Simulation summary

Ba₃HfTi₂O₉ (P4mm, no. 99), -3.6% biaxial strain in the (001) plane / DFT (PBE) / volume: 14 Å³/atom
L12 Ni3Pt (Pm-3m) / DFT (PBEsol) / net moment: 0.6 μB/atom; vs measured: saturation moment per atom = 0.38 μB (Cu3Au type (L1_2), ordered, annealed, ordered; extrapolated to 0 K)
ZnIn5 (R32), +0.5% biaxial strain in the (0001) plane / MACE-MPA-0 (machine-learned potential) / volume: 26 Å³/atom
BiTaS₂ (R3̄m, no. 166) / PET-OMAD-S (machine-learned potential) / energy of formation: -0.1 eV/atom